substitutionally Ge-doped MgZnO₂ (Pmc21, 6.25% of Mg sites, 1.3×10²¹ cm⁻³) (ordered alloy, periodic array of neutral dopants, at the undoped r2SCAN lattice, no spin-orbit coupling) was studied in r²SCAN (remark: not checked against measurements), where its band velocity relative to the undoped band's (corrected for the array's band folding, conduction band, at the level that one electron per dopant would reach) equals 0.87, its spectral weight kept by the unfolded band (conduction band, at the level that one electron per dopant would reach) equals 80 %, its share of the band on Ge (conduction band, at the level that one electron per dopant would reach) equals 4.4 % and its share of the band on the replaced atom before doping (conduction band, at the level that one electron per dopant would reach) equals 0.6 %.